DFT results

PBEsol predicts that O atom occupying an interstitial site at the asymmetric Σ23 (5 -14 3)/(-5 -13 6) interface between bcc Mo grains misoriented by 40.5° (MLIP stability rank 17/86 (rank 1 most stable), solute coverage 0.66 atoms/nm²) (remark: not checked against measurements) has a segregation energy from its most stable site in bulk Mo (negative if bound) of -2.08 eV.